DFT results

Formula & Case & Method & Remark & IR intensity per cell from the dynamic dipole normal to the surface [km/mol] \\
\hline
α-cristobalite SiO$_{2}$(101) surface with 4.9 single silanol groups per nm² & band of the antisymmetric Si-O stretch of O bonded to Mg and two Si (mixed with the bend of OH bonded to Si; 2 modes per cell) at the reacting site before the step Mg-O-H* + HfCl4 → Mg-O-HfCl3* + HCl (earlier: MgCp2 binds at O-H and loses Cp as CpH, then H2O replaces the grafted group's Cp with OH, releasing CpH), cell covering 1.6 square nanometres & GGA-PBEsol & not checked against measurements; other bonds also changed, which the equation doesn't show & 35 \\